Crystal, Case, Functional, Remark, 0 K thermochemical limit for the reaction [eV]
gas-phase ion-pair formation e⁻ + Zr(allyl)Cl3 → Zr(allyl)Cl2⁺ + Cl⁻ + e⁻, -, CCSD(T)//ωB97X-D3(BJ), not checked against measurements, 7.84
the gas-phase dissociative ionization e⁻ + CoF(iPr-amd) → Co(iPr-amd)⁺ + F + 2 e⁻, "iPr-amd: N,N'-diisopropylacetamidinato", PBE0-D3(BJ)//ωB97X-D3(BJ), not checked against measurements, 11.28
the gas-phase dissociative ionization e⁻ + Ti(OMe)4(AsH3) → Ti(OMe)4 + AsH3⁺ + 2 e⁻, -, PBE0-D3(BJ)//ωB97X-D3(BJ), not checked against measurements, 9.81
the gas-phase dissociative ionization e⁻ + Ru(NH2)(hfac)(CO)2 → Ru(NH2)(hfac)(CO)⁺ + CO + 2 e⁻, hfac: hexafluoroacetylacetonato, r²SCAN-D4//ωB97X-D3(BJ), not checked against measurements, 9.80
gas-phase ion-pair formation e⁻ + GaCl2(SMe) → GaCl2⁻ + SMe⁺ (rearranged) + e⁻, -, r²SCAN-D4//ωB97X-D3(BJ), not checked against measurements, 8.20
gas-phase dissociative ionization e⁻ + CoCp(SMe2) → CoCp + Me2S⁺ + 2 e⁻, -, r²SCAN-D4//ωB97X-D3(BJ), not checked against measurements, 10.10
gas-phase dissociative ionization e⁻ + Co(CO)2(NO)(py) → Co(CO)2(py)⁺ + NO + 2 e⁻, py: pyridine, B2GP-PLYP-D3(BJ)//ωB97X-D3(BJ), not checked against measurements, 7.21
gas-phase ion-pair formation e⁻ + Nb(SiMe3)Cl4 → Nb(SiMe3)Cl3⁺ + Cl⁻ + e⁻, -, B2GP-PLYP-D3(BJ)//ωB97X-D3(BJ), not checked against measurements; a ground state's spin is unsure, 6.99
gas-phase DEA channel Co(OAc)3 + e⁻ → Co(OAc)2⁻ (rearranged) + OAc, -, PBE0-D3(BJ)//ωB97X-D3(BJ), not checked against measurements, 0.90
gas-phase dissociative electron attachment e⁻ + ZrCl3(hfac) → ZrCl2(hfac) + Cl⁻, hfac: hexafluoroacetylacetonato, B2GP-PLYP-D3(BJ)//ωB97X-D3(BJ), not checked against measurements, 0.25
gas-phase dissociative ionization e⁻ + AsCl2(hmds) → AsCl(hmds) + Cl⁺ + 2 e⁻, hmds: bis(trimethylsilyl)amido, PBE0-D3(BJ)//ωB97X-D3(BJ), not checked against measurements, 16.19
gas-phase dissociative ionization e⁻ + MnEt(CO)5 → Mn(CO)5 + C2H5⁺ + 2 e⁻, -, PBE0-D3(BJ)//ωB97X-D3(BJ), not checked against measurements, 9.77
gas-phase dissociative electron attachment e⁻ + Ni(OH)(dmap) → Ni(OH)⁻ + dmap, dmap: 1-dimethylamino-2-propoxo, r²SCAN-D4//ωB97X-D3(BJ), not checked against measurements; a ground state's spin is unsure, 3.29
gas-phase dissociative ionization e⁻ + ZnMe(SMe) → ZnMe + SMe⁺ (rearranged) + 2 e⁻, -, PBE0-D3(BJ)//ωB97X-D3(BJ), not checked against measurements, 11.31
gas-phase DEA pathway of W(CO)3(PH3) with W(CO)2(PH3)⁻ as the ionic fragment and CO as the neutral fragment, -, CCSD(T)//ωB97X-D3(BJ), not checked against measurements, 0.66
gas-phase dissociative ionization e⁻ + Ga(OH)(Me-amd)2 → Ga(OH)(Me-amd) + Me-amd⁺ (rearranged) + 2 e⁻, "Me-amd: N,N'-dimethylacetamidinato", r²SCAN-D4//ωB97X-D3(BJ), not checked against measurements, 11.71